Calculated properties

Calculations on a substitutional sulfur dopant in diamond cubic Si in #227 (charge state +2) with HSE06 (remark: from a small supercell, whose images affect the defect strongly) yield a distance between S and its 4 nearest Si neighbours of 2.42 angstrom and a harmonic sulfur–silicon stretch constant for the 4 closest silicon atoms of 1.7 eV/Å².
Calculations on an O atom (bonded to 1 In, 1 Ga and 1 Zn at 1.82 to 2.05 Å) in amorphous InGaZnO$_{4}$ quenched at 3 K/ps (undefected host, quenched structure no. 8) with r2SCAN (remark: such values missed their lab check; a learned potential made the glass) yield a C_Q(¹⁷O) of 5.63 MHz and an EFG asymmetry parameter η of 0.19.
Calculations on the ligand transfer F* + Al(CH3)3 → CH3* + AlF(CH3)2, which hands CH3 to a top Al atom (originally bonded to 5 F) on amorphous AlF$_{3}$ (periodic surface cell, 1.39 nm² in area) with HSE06-D3(BJ)//r2SCAN+rVV10 (remark: r2SCAN+rVV10 missed its lab check on barriers; a higher saddle may lie on the way; one site of one small amorphous model) yield an activation energy E$_{a}$, referenced to the adsorbed state of 0.17 eV, a transition state energy with respect to the separated reactants of -0.65 eV, a reverse activation energy from the adsorbed products of 0.83 eV and a highest overall barrier between any state and a later state, with the desorption step counted of 1.24 eV.
Calculations on O vacancy decorated with 2 H atoms near the amorphous HfO$_{2}$/amorphous In$_{3}$GaZn$_{2}$O$_{8}$ interface (0.1 angstroms inside the HfO$_{2}$ (amorphous) from interface 1) with HISS (remark: one site in one model; a lower structure may be missing; the passivant doesn't stay bonded at the defect; a nearby site is lower; a lower state of another sort isn't counted; not checked against measurements) yield a binding energy of 2 H relative to free atoms (positive = bound), with the Fermi level at the valence band maximum of amorphous In$_{3}$GaZn$_{2}$O$_{8}$ of 10.77 eV and a binding energy of 2 H relative to free atoms (positive = bound), with the Fermi level at midgap of amorphous In$_{3}$GaZn$_{2}$O$_{8}$ of 7.59 eV.
With B2GP-PLYP-D3(BJ)//ωB97X-D3(BJ), we obtain for the gas-phase dissociative electron attachment e⁻ + SnMe2(OMe)2 → SnMe2(OMe) + OCH3⁻ (remark: not checked against measurements) a 0 K thermochemical threshold energy of 1.98 eV.
Calculations on an isolated MgO(110) slab of 10 cation planes built from the B1 (Fm-3m) phase (biaxial strain ε = -2%, bare surfaces) with r2SCAN on r2SCAN+rVV10 geometries (remark: not checked against measurements) yield a surface energy per unit area (mean of both faces, relative to the equally strained crystal) of 2.6 J m⁻², an energy relative to the bulk rock salt (Fm-3m) phase without strain of 405.1 meV per cation, an energy of the equally strained crystal that it was cut from relative to the bulk rock salt (Fm-3m) phase without strain of 23.7 meV per cation and an abs(E$_{vac}$(top face) − E$_{vac}$(bottom face)) of 0.00 eV.
Calculations on the reaction Rh(Me-amd)* + H* → Rh* + HMe-amd* on Rh(111) (HMe-amd: N,N'-dimethylacetamidine, Me-amd: N,N'-dimethylacetamidinate) with r2SCAN+rVV10//rev-vdW-DF2 (remark: this method puts whole depositions too far uphill; the slab's lower magnetic state isn't used) yield a reaction energy with each species adsorbed separately of 0.15 eV.
With HSE06, we obtain for yttrium substituting for magnesium in tetragonal MgF$_{2}$ (remark: the host's gap may be too narrow; this method missed its lab check) a charge-state transition level (+/0) referenced to the VBM of 8.75 eV and a charge-state transition level (+/0) under the CBM of 0.71 eV.
With RPBE//r2SCAN+rVV10, we obtain for initially clean Ni(111) after adsorption of 1.6 H atoms per nm² (periodic surface cell, 0.62 nm² in area) (remark: r2SCAN+rVV10 missed its lab check on level shifts) a Φ of 4.93 eV and a Δφ vs. the unmodified surface of 0.01 eV.
Calculations on SiHF* → SiF* + H* on the Si-terminated (10-11) surface of hexagonal MoSi$_{2}$ with RPBE//rev-vdW-DF2 (remark: an earlier saddle may be higher; no saddle was found on the path) yield a barrier along the proposed path, relative to the adsorbed reactant of 0.11 eV.
Calculations on the reaction SiCl(CH3)3* → SiCl(CH3)2* + CH3* on Mo(110) with harmonic transition-state theory on r2SCAN+rVV10//rev-vdW-DF2 (remark: the same calculation in rev-vdW-DF2 missed its lab check on barriers; the path may rise further; only an estimate, as no saddle converged; a reactant or product has no intact minimum; further bonds break past the saddle) yield a log10 of the forward rate constant in s⁻¹ at 200 °C of 7.5, a log10 of the forward rate constant in s⁻¹ at 300 °C of 8.2, a log10 of the forward rate constant in s⁻¹ at 400 °C of 8.7 and a log10 of the reactive sticking coefficient at 300 °C of -1.2.
Calculations on the reaction Hf(CH3)4* → Hf vacancy + Hf(CH3)4(g) at a top Hf atom (originally bonded to 6 F) on amorphous HfF$_{4}$ (periodic surface cell, 1.39 nm² in area) with RPBE//r2SCAN+rVV10 (remark: not checked against measurements; one site of one small amorphous model) yield an energy cost of releasing the etch product from the surface into the gas phase of -0.59 eV.
Calculations on the reaction La-O + HF → La-F + H-O of one molecule with one La-O bond in a-LaAlO$_{3}$ (one 2.79 Å bond, chosen for its low-lying saddle point, between the attacked La (bonded to 6 O) and the leaving O (bonded to 4 La, at 87°, 127° and 130° to the bond)) with rev-vdW-DF2 on r2SCAN+rVV10 geometries (remark: the same calculation in r2SCAN+rVV10 missed its lab check on reaction energies; a learned potential made the glass; other bonds change too; the search is unsure in glasses with a metal; the molecule falls apart with no barrier; the attacked bond doesn't fully break) yield a product-state energy with the free molecule plus empty glass as the zero of energy (negative = more stable) of -1.78 eV.
With RPBE, we obtain for magnesium substituting for aluminum in Al$_{3}$Ti in #139 (D0_22-ordered, aluminum site at Wyckoff 2b) (remark: not checked against measurements) a ΔE$_{f}$ relative to the most stable Mg site (Al-rich limit set by E$_{f}$ = 0 for a native defect) of 1.13 eV, a ΔE$_{f}$ relative to the most stable Mg site (Ti-rich limit set by E$_{f}$ = 0 for a native defect) of 0.00 eV and a relative formation energy of Mg (most stable site = 0) at chemical potentials midway between the two limits of 0.00 eV.
Calculations on the hcp Ru(0001) / C40 VSi2(0001) junction (lowest layer listed first, 3 and 1 surface cells matched, strain within 1.7%, close-packed rows parallel) with RPBE (remark: the same calculation in r2SCAN missed its lab check; an idealized interface) yield a work of adhesion between the lower Ru and the upper VSi$_{2}$ of 4.27 J m⁻².
With transition-state theory on ωB97M-V//r2SCAN+rVV10, we obtain for the reaction [C2H3O2]* + HfCl4 → Cl* + [C2H3O2]HfCl3 at a full inhibitor layer of acetic acid (bound by AcOH + OH* → C2H3O2* + H2O; 3.4 per nm²) on amorphous WO3 with 4.1 OH per nm² (a model of tungsten's native oxide) (1.46 nm² cell, gas at 10 Pa) (remark: not checked against measurements; an unconfirmed saddle; one patch of a glass that a learned potential made; with estimated vibrations) a lg(r$_{net}$ / s⁻¹) per site, competing pathways excluded, T = 150 °C of -10.7, a lg(r$_{net}$ / s⁻¹) per site, competing pathways excluded, T = 250 °C of -6.3 and a lg(r$_{net}$ / s⁻¹) per site, competing pathways excluded, T = 350 °C of -5.1.
With RPBE on rescaled rev-vdW-DF2 geometries, we obtain for Ti in place of one Co atom 2.1 Å below the Al/Co-terminated CoAl(110) surface (remark: the same calculation in rev-vdW-DF2 missed its lab check on pure metals) a substitution energy ΔE$_{sub}$ (Ti source: solid Ti, Co sink: bulk ferromagnetic Co) of 0.47 eV and a segregation energy ΔE$_{seg}$ referenced to a like site 4.1 Å beneath the surface (negative values favour this site) of -1.07 eV.
Calculations on MoO2Cl2 adsorbed on a full inhibitor layer of trichloro(propyl)silane (bound by Si(nPr)Cl3 + H* → SiC3H7Cl2* + HCl; 2.6 per nm²) on a-Si$_{3}$N$_{4}$ slab terminated by NH$_{2}$ (4.3 nm⁻²) and NH (4.3 nm⁻²) (1.16 nm² periodic slab, gas held at 10 Pa) with transition-state theory on HSE06-D3(BJ)//r2SCAN+rVV10 (remark: not checked against measurements; one patch of a glass that a learned potential made; the slab has a lower form; with estimated vibrations) yield a log10(equilibrium coverage) of the molecularly adsorbed species at 400 °C, as a fraction of sites and with reactions neglected of -8.4.
With TASK on r2SCAN geometries, we obtain for ZnO (space group P63mc) doped with 2.6×10²¹ cm⁻³ H (6.25% of the O sublattice) (ordered doping, neutral 3m-symmetry centers, lattice parameters constrained to undoped r2SCAN values, excluding spin-orbit coupling) (remark: the same calculation in HSE06 missed its lab check; another form is close in energy, and other methods may prefer it) a calculated doping-induced band gap change between the host-like band edges of 0.316 eV.
Calculations on a complex of one oxygen vacancy and 2 additional hydrogen atoms near the boundary between an amorphous Al$_{2}$O$_{3}$ film and bixbyite-phase In$_{2}$O$_{3}$(001) (5.2 angstroms inside the Al$_{2}$O$_{3}$ (amorphous) from interface 1) with r2SCAN (remark: one site in one model; a nearby site is lower; a lower state of another sort isn't counted; a lower structure may be missing; the passivant doesn't stay bonded at the defect; includes a wider rearrangement of the stack; not checked against measurements) yield a passivation energy (negative if exothermic) referenced to molecular H$_{2}$, for E$_{F}$ at mid-gap in bixbyite In$_{2}$O$_{3}$ of -3.54 eV.
With r2SCAN+rVV10, we obtain for the etch step (*Ge)2(*SiH)GeH + HF(g) + HF(g) → (*Ge)2(*SiH)GeF + HF(g) + H2(g) (HF replacing H, with a second HF as the proton's relay) on Si0.5Ge0.5(100)-(2×1), with one H on each dimer atom (1.22 nm² cell) (remark: not checked against measurements; one random arrangement of the alloy) a ΔE$_{co}$-ads of the two molecules prior to reaction (negative means binding) of -0.60 eV, an energy change of reaction, separated reactants to products after desorption of -0.38 eV, a reaction energy from the separated reactants to the adsorbed products, before desorption of -0.91 eV and an energy to desorb both gaseous products of 0.53 eV.
Calculations on the reaction [C6H4N3]* + Ru(tmm)(CO)3 → [C6H4N3]Ru(tmm)(CO)2* + CO (Ru(tmm)(CO)3 = tricarbonyl(trimethylenemethane)ruthenium) at a full inhibitor layer of benzotriazole (bound by benzotriazole + OH* → C6H4N3* + H2O; 2.1 per nm²) on a-SiO$_{2}$ slab with 4.1 surface OH per nm² (1.45 nm² periodic slab, gas held at 10 Pa) with transition-state theory on ωB97M-V//r2SCAN+rVV10 (remark: not checked against measurements; from a constrained structure, not a true saddle; one patch of a glass that a learned potential made; the slab has a lower form; the true top may be higher; with estimated vibrations) yield an Arrhenius activation energy of the reaction from the adsorbed state at 250 °C of 1.05 eV, a log10 of the rate constant from the adsorbed state in s⁻¹ at 250 °C of 1.8 and a log10 of the reaction probability at 250 °C of -8.4.
With rev-vdW-DF2, we obtain for solid Ir(hfac)3 (hypothetical molecular crystal, P21/c, primitive cell containing 4 f.u., structure prototype: the Cr analog) (remark: this method missed its lab check on differences between like compounds; this functional's sublimation energies depend on the pseudopotentials) a sublimation energy excluding zero-point and thermal contributions of 121.8 kJ mol⁻¹, a sublimation enthalpy at 298 K, estimated as the static lattice energy magnitude minus 2RT of 116.9 kJ mol⁻¹, a crystal dissociation energy into unrelaxed monomers of 128.5 kJ mol⁻¹ and a conformational energy change from the in-crystal to the relaxed gas-phase geometry of -6.7 kJ mol⁻¹.
Calculations on one Ar atom in amorphous Ta2O5 (at one cell's bottleneck, centred 1.24 Å from the nearest atom of the undisturbed glass, closest contact Ar to O 2.64 Å) with rev-vdW-DF2 on r2SCAN+rVV10 geometries (remark: not checked against measurements; a learned potential made the glass; bonds of the glass change; one of the path's saddles is unconfirmed, so the barrier may be too low) yield an activation energy for permeation, from the gas phase to the top of the easiest path through the glass of 3.72 eV and a diffusion barrier (highest point on the lowest-barrier path through the glass, relative to the lowest-energy site) of 2.93 eV.